Simulation summary

## Ge(100)-(2×1), with one Br on each dimer atom, etch step (*Ge)GeBr3 + HCl(g) → *GeH + GeBr3Cl(g) (HCl breaking the last Ge-Ge back bond; once the site has reacted with 2 Br2), 1.28 nm² cell
HSE06-D3(BJ)//r²SCAN+rVV10 results
remark: includes the strain of a crowded layer; its k-points omit Γ, so the gap may be too wide
calculated electronic band gap of the thin slab prior to the step, with surface states included: 1.46 eV
slab valence band maximum (VBM) including surface states, relative to vacuum, before reaction: -6.50 eV
energy of the lowest unoccupied state of the initial slab, referenced to vacuum: -5.04 eV

## (100) silicon with a 2×1 dimer reconstruction and every dimer atom singly H-terminated, etch step (*Si)2(*SiH)SiH + H2O2(g) → (*Si)(*SiH)SiH(OH) + *Si(OH) (H2O2 breaking the Si-Si back bond; doped with P; P in place of a subsurface Si, two bonds from the site), periodic slab with a lateral area of 1.18 nm²
HSE06-D3(BJ)//r²SCAN+rVV10 results
remark: a state is metallic, and so sensitive to the k-mesh; for very heavy doping, and the dopant's effect is uncertain by about 0.1 eV; its electronic state is in doubt; its k-points omit Γ, so the gap may be too wide
calculated E_g (thin slab with surface states, after the step, any gaseous product desorbed): 0.11 eV
E_HOMO − E_vac of the slab (after the step, any gaseous product desorbed): -3.22 eV
vacuum-aligned lowest unoccupied level of the product slab, free of gaseous products: -3.11 eV

## (101)-oriented alpha-cristobalite SiO2 with a silanol number of 4.9 OH/nm2 (all single silanols), reaction Sn-O-H* + SiH3(NiPr2) → Sn-O-SiH3* + HNiPr2 (next cycle's ligand exchange; following O-H* + SnCl4 → O-SnCl3* + HCl and then O-SnCl3* + H2O → O-SnCl2(OH)* + HCl and then O-SnCl2(OH)* + H2O → O-SnCl(OH)2* + HCl and then O-SnCl(OH)2* + H2O → O-Sn(OH)3* + HCl; the grafted Sn is bonded to one O and one OH of the surface), periodic cell with a 1.63 nm² cross section
HSE06-D3(BJ)//r²SCAN+rVV10 results
remark: the starting surface has a lower form
calculated thin-slab band gap with surface states for the starting surface: 6.18 eV
highest occupied orbital energy E_HOMO of the unreacted slab (vacuum level at zero): -8.82 eV
E_LUMO of the slab vs. vacuum (before the step): -2.64 eV

## β-Si3N4(0001) with OH and NH coverages of 6.0 and 6.0 nm⁻², etch step (*N)2(*NH)Si(OH) + HF(g) + NH3(g) → (*N)2(*NH)SiF + H2O(g) + NH3(g) (HF replacing OH, with NH3 as the proton's relay), periodic slab with a lateral area of 1.50 nm²
r²SCAN+rVV10 results
remark: one edge is a state of the slab's back; the surface is metastable, as it has a lower form
calculated electronic band gap of the thin slab prior to the step, with surface states included: 4.62 eV
calculated E_g (thin slab with surface states, after the step, any gaseous product desorbed): 4.59 eV

## hydroxylated α-phase Al2O3(0001) at 15.3 bridging OH per nm², reaction O-Si(OEt)3* + H2O → O-Si(OH)(OEt)2* + EtOH (co-reactant's ligand exchange; following O-H* + Si(OEt)4 → O-Si(OEt)3* + EtOH; the grafted Si is bonded to one O of the surface), periodic cell with a 1.37 nm² cross section
HSE06-D3(BJ)//r²SCAN+rVV10 results
calculated thin-slab band gap with surface states for the starting surface: 5.47 eV
highest occupied orbital energy E_HOMO of the unreacted slab (vacuum level at zero): -6.05 eV
E_LUMO of the slab vs. vacuum (before the step): -0.58 eV
calculated thin-slab band gap including surface states at the transition state: 5.77 eV
calculated thin-slab E_g including surface states after reaction and desorption of any gaseous byproduct: 5.63 eV
E_HOMO − E_vac of the slab after the reaction step with any gaseous product removed: -6.33 eV